According to PBEsol, hexagonal WP [P-6m2, hexagonal] has a lattice parameter a of 3.214 Å, a c-axis length of 3.192 Å, a crystallographic density Dx of 12.49 g/cm^3, a ⟨dNN⟩ of 2.448 Å and a closest atom–atom distance of 2.448 Å. In the lab, WP (Pnma) shows a density of 12.4 g/cm³.
According to PBEsol, triclinic In2Ga6P6SbAs [P1, triclinic] has a formation energy per atom of -0.28 eV per atom.